DFT results

[r²SCAN+rVV10] unsupported (101) nanosheet comprising 2 cationic layers of t-ZrO2 (P42/nmc), indexed in a 3.6 × 3.6 × 5.2 Å basis, double-sided H2O adsorption, 4 per side per 45 Å² cell (remark: this method missed its lab check): E_surf (mean of both faces, relative to the crystal and free H2O at 0 K) = -0.33 J/m^2, reaction energy per H2O taken up by the bare film (negative if exothermic) = -1.222 eV
[one-shot HSE06 on r²SCAN+rVV10 orbitals and geometries] a free-standing (100) film of 6 cation layers cut from polar orthorhombic (Pca21) Hf0.5Zr0.5O2, polar axis c, Hf and Zr in alternate planes, with 3 H2O taken up on each face per 26 Å² cell (remark: the same calculation in r2SCAN+rVV10 missed its lab check): E_surf (mean of both faces, relative to the crystal and free H2O at 0 K) = -0.31 J/m^2, reaction energy per H2O taken up by the bare film (negative if exothermic) = -0.933 eV
[LDA on r²SCAN+rVV10 geometries] a free-standing (100) film of 4 cation layers cut from rutile (P42/mnm) SnO2, bare (remark: not checked against measurements): E_surf (mean of both faces) = 1.53 J/m^2, ΔE vs. bulk rutile (P42/mnm) = 727.7 meV per cation, absolute vacuum-level difference between the two surfaces = 0.00 eV
[one-shot HSE06 on r²SCAN+rVV10 orbitals and geometries] free-standing wurtzite (P6_3mc) ZnO(0001) slab with 4 cation layers, 2×2 cell, with 1 × (O²⁻ added on the positive face and O²⁻ taken off on the negative face) per 36 Å² cell (remark: not checked against measurements): E_surf (mean of both faces) = 1.49 J/m^2, relative energy (bulk P63mc wurtzite taken as zero) = 419.0 meV per cation
[one-shot HSE06 on r²SCAN+rVV10 orbitals and geometries] free-standing β-Ga2O3 (001) slab (C2/m phase) with 6 cation layers, Miller indices referred to a 12.2 × 3.0 × 5.8 Å cell, 2×1 surface cell, 1 NH3 adsorbed per 37 Å² cell on each surface (remark: not checked against measurements): E_surf (mean of both faces, relative to the crystal and free NH3 at 0 K) = 0.68 J/m^2, energy relative to the bulk β (C2/m) phase and free NH3 at 0 K = 131.8 meV per cation, reaction energy per NH3 taken up by the bare film (negative if exothermic) = -1.782 eV
[one-shot HSE06 on r²SCAN+rVV10 orbitals and geometries] a free-standing (110) film of 8 cation layers cut from polar orthorhombic (Pca21) HfO2, polar axis c, with 2 H2O taken up on each face per 36 Å² cell (remark: the same calculation in r2SCAN+rVV10 missed its lab check): E_surf (mean of both faces, relative to the crystal and free H2O at 0 K) = 0.07 J/m^2, reaction energy per H2O taken up by the bare film (negative if exothermic) = -1.819 eV
[RPBE//rev-vdW-DF2] RuAl(2 1 0) surface (space group Pm-3m, cubic), outer planes as cut: Al/Ru/Al/Ru at depths of 0.0/0.7/1.3/2.0 Å (remark: not checked against measurements): E_surf (at mid-range chemical potentials) = 1.97 J/m^2
[LDA on r²SCAN+rVV10 geometries] unsupported 6-cation-layer slab model of the rutile (P42/mnm) TiO2 (100) surface, bare surfaces (remark: not checked against measurements): E_surf (mean of both faces) = 1.07 J/m^2, absolute vacuum-level difference between the two surfaces = 0.00 eV
[RPBE on rescaled PBEsol geometries] Cu(2 2 3) surface (space group Fm-3m, cubic), vicinal to (111), no surface reconstruction (remark: not checked against measurements): E_surf = 1.21 J/m^2 [measured: Cu (fcc, Fm-3m): mean surface energy 1.75 J/m²]
[r²SCAN on r²SCAN+rVV10 geometries] unsupported ultrathin film of alpha-phase Al2O3 (corundum, R-3c) consisting of 12 cation layers parallel to (10-10), indexed in a 4.8 × 4.8 × 13.0 Å basis, double-sided H2O adsorption, 3 per side per 62 Å² cell (remark: the same calculation in r2SCAN+rVV10 missed its lab check): E_surf (mean of both faces, relative to the crystal and free H2O at 0 K) = 0.81 J/m^2, reaction energy per H2O taken up by the bare film (negative if exothermic) = -2.035 eV
[rev-vdW-DF2] Pt2Si (space group I4/mmm), (001) surface, outer planes as cut: Pt2/Si/Pt2/Si at depths of 0.0/1.5/3.0/4.5 Å, axes: 4.0 × 4.0 × 6.0 Å (remark: not checked against measurements): E_surf (at mid-range chemical potentials) = 1.99 J/m^2, E_surf (Si-poor limit) = 1.62 J/m^2, E_surf (Si-rich limit) = 2.37 J/m^2
[rev-vdW-DF2] Ti5Si3(10-10) surface (space group P6_3/mcm, hexagonal), outer planes as cut: Si2/Ti2/Ti2/Ti2Si2 at depths of 0.0/0.4/0.9/2.5 Å (remark: not checked against measurements): E_surf = 2.36 J/m^2
[PBEsol on r²SCAN+rVV10 geometries] free-standing (100) film of 7 cation layers cut from body-centred tetragonal (P42/mnm) GaN, 5.5 x 5.5 x 3.2 Å reference cell for hkl, uncovered surfaces (remark: not checked against measurements): E_surf (mean of both faces) = 1.21 J/m^2, relative energy (bulk P63mc wurtzite taken as zero) = 302.3 meV per cation, energy of the crystal that it was cut from relative to the bulk wurtzite (P63mc) phase = 114.1 meV per cation, absolute vacuum-level difference between the two surfaces = 0.00 eV
[r²SCAN+rVV10//rev-vdW-DF2] PtAl2(1 0 0) surface (space group Fm-3m, cubic), outer planes as cut: Pt/Al2/Pt/Al2 at depths of 0.0/1.5/3.0/4.4 Å (remark: not checked against measurements): E_surf (at mid-range chemical potentials) = 2.37 J/m^2
[RPBE//rev-vdW-DF2] TiSi2 (space group Fddd), (111) surface, outer planes as cut: Si/Si/Si/Ti at depths of 0.0/0.3/1.2/1.5 Å, axes: 4.8 × 8.3 × 8.5 Å (remark: not checked against measurements): E_surf (at mid-range chemical potentials) = 1.72 J/m^2
[r²SCAN on r²SCAN+rVV10 geometries] a free-standing (0001) film of 4 cation layers cut from wurtzite (P63mc) AlN, 2×2 cell, with 3 × (F⁻ added on the positive face and H⁺ added on the negative face) per 33 Å² cell (remark: not checked against measurements): E_surf (mean of both faces, relative to the crystal and free HF at 0 K) = -0.12 J/m^2, energy relative to bulk wurtzite (P63mc) and isolated HF at 0 K = -30.7 meV per cation
[rev-vdW-DF2] VSi2(10-12) surface (space group P6_222, hexagonal), outer planes as cut: VSi/Si/Si2/Si at depths of 0.0/0.4/0.8/1.3 Å (remark: not checked against measurements): E_surf (at mid-range chemical potentials) = 2.66 J/m^2, E_surf (Si-poor limit) = 2.71 J/m^2, E_surf (Si-rich limit) = 2.61 J/m^2
[r²SCAN+rVV10//rev-vdW-DF2] CuAl2(1 0 0) surface (space group I4/mcm, tetragonal), outer planes as cut: Cu2/Al2/Al2/Cu2 at depths of 0.0/1.0/2.1/3.0 Å, axes: 6.0 × 6.0 × 4.9 Å (remark: not checked against measurements; in this method the crystal is unstable against its neighbouring phases): E_surf (at mid-range chemical potentials) = 1.94 J/m^2
[rev-vdW-DF2] VAl3(1 0 1) surface (space group I4/mmm, tetragonal), outer planes as cut: Al/V/Al/Al at depths of 0.0/0.9/1.7/2.6 Å, axes: 3.8 × 3.8 × 8.3 Å (remark: not checked against measurements): E_surf (at mid-range chemical potentials) = 2.39 J/m^2, E_surf (Al-poor limit) = 2.31 J/m^2, E_surf (Al-rich limit) = 2.48 J/m^2
[rev-vdW-DF2] Al3Sc (space group Pm-3m), (211) surface, outer planes as cut: AlSc/Al2/AlSc/Al2 at depths of 0.0/0.8/1.7/2.5 Å (remark: not checked against measurements): E_surf (at mid-range chemical potentials) = 1.56 J/m^2, E_surf (Al-poor limit) = 1.48 J/m^2, E_surf (Al-rich limit) = 1.65 J/m^2
[rev-vdW-DF2] PdAl (space group P213), (201) surface, outer planes as cut: Al/Al/Pd/Pd at depths of 0.0/0.3/0.5/0.7 Å (remark: not checked against measurements): E_surf = 2.02 J/m^2